| compound | system | functional | remark | result |
|---|---|---|---|---|
| gas-phase reaction AlMe2Cl(NHMe2) → AlMe2Cl + HNMe2 | - | PBE0-D3(BJ) | this method missed its lab check | bond dissociation enthalpy at 298 K 133.6 kJ/mol; reaction entropy at 298 K and 1 bar 174 J/(mol K) |
| gas-phase reaction Y(Me-amd)3 → Y(Me-amd)2 + Me-amd | Me-amd: N,N'-dimethylacetamidinato | r2SCAN-D4//PBE0-D3(BJ) | not checked against measurements | bond dissociation enthalpy at 298 K 446.5 kJ/mol |
| gas-phase reaction SnH2(NHMe2) → SnH2 + HNMe2 | - | CCSD(T)//PBE0-D3(BJ) | not checked against measurements | bond dissociation enthalpy at 298 K 104.6 kJ/mol |
| the gas-phase reaction Si(NEtMe)(OMe)3 → Si(NEtMe)(OMe)2 + OMe | - | CCSD(T)//PBE0-D3(BJ) | not checked against measurements | bond dissociation enthalpy at 298 K 517.9 kJ/mol |
| gas-phase reaction Zr(NMe2)3(NEt2) → Zr(NMe2)2(NEt2) + NMe2 | - | PBE0-D3(BJ) | not checked against measurements | bond dissociation enthalpy at 298 K 356.3 kJ/mol; reaction entropy at 298 K and 1 bar 193 J/(mol K) |
| gas-phase reaction SnMe3Br → SnMe3 + Br | - | ωB97M(2)//PBE0-D3(BJ) | - | bond dissociation enthalpy at 298 K 363.7 kJ/mol |
| the gas-phase reaction MoCp(allyl)(CO)2 → MoCp(allyl)(CO) + CO | - | PBE0-D3(BJ) | this method missed its lab check; a ground state's spin is unsure | bond dissociation enthalpy at 298 K 221.3 kJ/mol; reaction entropy at 298 K and 1 bar 161 J/(mol K) |
| gas-phase reaction Sn(GeH3)Cl3 → SnCl3 + GeH3 | - | ωB97M(2)//PBE0-D3(BJ) | - | bond dissociation enthalpy at 298 K 264.8 kJ/mol |
| gas-phase reaction B(GeH3)Cl2 → BCl2 + GeH3 | - | CCSD(T)//PBE0-D3(BJ) | not checked against measurements | bond dissociation enthalpy at 298 K 338.8 kJ/mol |
| gas-phase reaction ZrCp2(OMe)2 → ZrCp2(OMe) + OMe | - | PBE0-D3(BJ) | not checked against measurements | bond dissociation enthalpy at 298 K 369.0 kJ/mol; reaction entropy at 298 K and 1 bar 172 J/(mol K) |
| gas-phase reaction SiCl4 → SiCl3 + Cl | - | ωB97M(2)//PBE0-D3(BJ) | - | bond dissociation enthalpy at 298 K 458.3 kJ/mol |
| the gas-phase reaction Sr(OMe)2 → Sr(OMe) + OMe | - | r2SCAN-D4//PBE0-D3(BJ) | not checked against measurements | bond dissociation enthalpy at 298 K 357.8 kJ/mol |
| gas-phase reaction La(acnac)3 → La(acnac)2 + acnac | acnac: 4-methylamino-3-penten-2-onato | ωB97M-V//PBE0-D3(BJ) | not checked against measurements; the functionals disagree widely | bond dissociation enthalpy at 298 K 494.7 kJ/mol; Gibbs energy of reaction at 298 K and 1 bar 433 kJ/mol; Gibbs energy of reaction at 500 K and 1 bar 388 kJ/mol; Gibbs energy of reaction at 700 K and 1 bar 344 kJ/mol |
| gas-phase reaction Si(NCO)(OMe)3 → Si(OMe)3 + NCO | - | r2SCAN-D4//PBE0-D3(BJ) | not checked against measurements | bond dissociation enthalpy at 298 K 512.2 kJ/mol |
| gas-phase reaction GeH2(NHMe2) → GeH2 + HNMe2 | - | ωB97M-V//PBE0-D3(BJ) | not checked against measurements | bond dissociation enthalpy at 298 K 116.3 kJ/mol; Gibbs energy of reaction at 298 K and 1 bar 70 kJ/mol; Gibbs energy of reaction at 500 K and 1 bar 39 kJ/mol; Gibbs energy of reaction at 700 K and 1 bar 9 kJ/mol |
| gas-phase reaction Ta(nBu)Cl4 → TaCl4 + nBu | - | ωB97M(2)//PBE0-D3(BJ) | - | bond dissociation enthalpy at 298 K 226.6 kJ/mol |